rutile VO2 in P42/mnm was studied in GGA-PBEsol, where its lattice parameter a equals 4.537 angstrom and its cell length c equals 2.806 angstrom. In the lab, VO2 (P42/mnm) shows a = 4.53, c = 2.869 Å (rutile, high-temperature tetragonal phase).

Within PET-OMat-S (machine-learned potential), GeSb2Te4 in R3m (remark: doubtful: it includes the strain energy of another functional's geometry) is found to have an enthalpy of formation of -0.1 eV/atom. Experiment gives GeSb2Te4 (layered tetradymite-like, R-3m) a formation enthalpy of -79.14 kJ/mol (298 K, silver-saturated, extrapolated from 455-505 K, EMF of galvanic cells).

Within r²SCAN, NbTa<sub>2</sub>Ge<sub>6</sub> in C222, no. 21 is found to have a cell volume per atom of 16 Å3/atom.

A nanosheet of Bi<sub>2</sub>S<sub>3</sub> in R-3m, no. 166 (3 layers) was studied in r²SCAN+D3(BJ), where its electron affinity (EA) equals 5.2 eV.